{"compound": "ZnIn₂SeS₃", "space_group": "#8", "method": "PET-OMat-S (machine-learned potential)", "transverse sound velocity v_t of the polycrystalline aggregate [km/s]": 2.139, "Θ_D (elastic) [K]": 240.5}
{"compound": "Sc₆Bi₃SbTe₂", "space_group": "#5", "method": "MACE-MPA-0 (machine-learned potential)", "transverse sound velocity v_t of the polycrystalline aggregate [km/s]": 2.350, "Θ_D (elastic) [K]": 260.4}
{"compound": "InAl₃As₂P₂", "space_group": "#25", "method": "DFT (r2SCAN)", "transverse sound velocity v_t of the polycrystalline aggregate [km/s]": 3.437, "Θ_D (elastic) [K]": 401.0}
{"compound": "MgNi₂Te₃", "space_group": "#182", "method": "DFT-PBEsol", "transverse sound velocity v_t of the polycrystalline aggregate [km/s]": 1.798, "Θ_D (elastic) [K]": 221.8}
{"compound": "SrSc2S3O", "space_group": "Cmc21", "method": "MACE-MPA-0 (machine-learned potential)", "transverse sound velocity v_t of the polycrystalline aggregate [km/s]": 3.082, "Θ_D (elastic) [K]": 378.1}
{"compound": "SrMn₂SiGe", "space_group": "#63", "method": "SevenNet-l3i5 (machine-learned potential)", "remark": "doubtful: it relaxed to a cell whose proportions differ from the given one's by over 8%", "transverse sound velocity v_t of the polycrystalline aggregate [km/s]": 2.727, "Θ_D (elastic) [K]": 339.5}
{"compound": "ZrTa₃W₈", "space_group": "#156", "method": "PET-OMat-S (machine-learned potential)", "transverse sound velocity v_t of the polycrystalline aggregate [km/s]": 2.026, "Θ_D (elastic) [K]": 260.1}
{"compound": "TiGa₂F₈", "space_group": "#12", "method": "DFT-PBEsol", "transverse sound velocity v_t of the polycrystalline aggregate [km/s]": 2.436, "Θ_D (elastic) [K]": 340.8}